First-principles data

Within HSE12, monoclinic Al2Mg2Zn3 (100) in C2/m, monoclinic (slab thickness = 9.1 Å) is found to have a DOS near E_F (about ±0.2 eV) of 0.206 states/eV per atom.
orthorhombic Au2CuNiSn2 in Immm, orthorhombic was studied in DFT-PBEsol, where its DOS near E_F (about ±0.2 eV) equals 0.424 states/eV per atom, its G_VRH equals 33.76 GPa, its Young's modulus (Voigt–Reuss–Hill average) equals 92.71 GPa, its Poisson's ratio (Hill) equals 0.373, its polycrystalline P-wave velocity equals 3.715 km s⁻¹ and its S-wave velocity of the polycrystalline material equals 1.672 km s⁻¹.
orthorhombic Ga2Ir3La3 (110) in Cmcm, orthorhombic (slab thickness = 7.8 Å) was studied in mBEEF, where its DOS near E_F (about ±0.2 eV) equals 0.639 states/eV per atom.
monoclinic Ag5AuY6 (001) in P2/m, monoclinic (slab thickness = 7.6 Å) was studied in DFT (r2SCAN) (remark: doubtful), where its DOS near E_F (about ±0.2 eV) equals 0.920 states/eV per atom.
monoclinic S2Sc5 (110) in C2/c, monoclinic (slab thickness = 11.0 Å) was studied in vdW-DF3-opt2, where its DOS near E_F (about ±0.2 eV) equals 1.214 states/eV per atom.
Within OFR2, tetragonal Ge2Ru2Sr (101) in I4/mmm, tetragonal (slab thickness = 7.9 Å) is found to have a DOS near E_F (about ±0.2 eV) of 0.746 states/eV per atom.
Within DFT-PBEsol, a slab cut parallel to the (100) plane of CaIrSn (thickness ≈ 11 Å, indices referred to the ordered cell, Mg substituted for the outermost Ca) is found to have a DOS near E_F (about ±0.2 eV) of 0.639 states/eV per atom.
A (100) film of Au3Ag8 (about 9 Å thick ({510} on the underlying cubic axes)) was studied in DFT (LDA), where its DOS near E_F (about ±0.2 eV) equals 0.271 states/eV per atom.
Within rev-vdW-DF2, trigonal Au2In2Sn (0001) in P-3m1, trigonal (slab thickness = 12.8 Å) (remark: doubtful) is found to have a DOS near E_F (about ±0.2 eV) of 0.411 states/eV per atom.
Within DFT (r2SCAN), monoclinic Al3Ga8 (100) in C2/m, monoclinic (slab thickness = 8.5 Å) (remark: doubtful: the cells may differ in a second way, such as a distortion that only some of them made, so their differences needn't come from the stated change) is found to have a DOS near E_F (about ±0.2 eV) of 0.312 states/eV per atom.
Within r2SCAN+SOC, monoclinic AsHgSbSn3 (100) in P2_1/m, monoclinic (slab thickness = 8.7 Å) is found to have a DOS near E_F (about ±0.2 eV) of 0.348 states/eV per atom.
Within DFT-PBEsol, rhombohedral Al2Au3 (10-11) in R-3m, rhombohedral (slab thickness = 10.5 Å) is found to have a DOS near E_F (about ±0.2 eV) of 0.403 states/eV per atom.
trigonal PtSbSe in P3m1, trigonal was studied in BEEF-vdW, where its DOS near E_F (about ±0.2 eV) equals 0.453 states/eV per atom and its average v_F equals 6.837 10⁵ m/s.
tetragonal ordered PdIn0.75Al0.25 (110) in P4/mmm, tetragonal (slab thickness = 8.9 Å) was studied in DFT (r2SCAN), where its DOS near E_F (about ±0.2 eV) equals 0.374 states/eV per atom.
Within DFT (r2SCAN), inverse Heusler AlFeMn2 is found to have a DOS near E_F (about ±0.2 eV) of 1.127 states/eV per atom, an average v_F of 2.514 10⁵ m/s, a spin polarization near E_F of -64.07 % and a maximum local spin moment of 3.514 μ_B.
Within hybrid DFT (HSE06), cubic CoMn2Zn (110) in F-43m, cubic (slab thickness = 8.0 Å) is found to have a DOS near E_F (about ±0.2 eV) of 0.295 states/eV per atom, a spin polarization near E_F of -2.37 % and a maximum local spin moment of 4.107 μ_B.